clean Rh(111), band of the antisymmetric C-H stretch of CH3 bonded to three Rh (2 modes per cell) at the reacting site after the step InMe3 → InMe2* + Me*, cell area 1.0 nm² by r²SCAN+rVV10 (remark: such values missed their lab check in r2SCAN+rVV10; the product may have lower forms) => harmonic wavenumber of the lowest mode in the band 2818 cm-1, harmonic wave number of the uppermost mode in the band 2834 cm-1